We ran LDA on tetragonal UGeTe (I4/mmm) and found that its net magnetic moment is 0.57 μB/atom.
We ran LDA on Cl₆InNiRb (P312) and found that its net magnetic moment is 0.22 μB/atom.
When CrCoPt2 (P4/mmm) is calculated with r²SCAN (remark: doubtful: the cell isn't fully relaxed), the net magnetic moment is 1.35 μB/atom.
When V3CrRu4 (Im-3m) is calculated with PBEsol, the net magnetic moment is 0.43 μB/atom.
When tetragonal Ba$_2$CrO$_3$F (100) (P4/nmm) (3.9-Å-thick slab) is calculated with HISS, the net magnetic moment is 0.43 μB/atom.
We ran PBEsol+SOC on hexagonal GdPdIn (P$\bar{6}$2m) and found that its net magnetic moment is 2.36 μB/atom.
When a (100) film of FeCo2Pt (about 7 Å thick, with Ru for the outermost Fe) is calculated with HISS, the net magnetic moment is 1.80 μB/atom.
When orthorhombic CrGe$_2$ (001) (Pnma) (8.2-Å-thick slab) is calculated with LDA, the net magnetic moment is 0.46 μB/atom.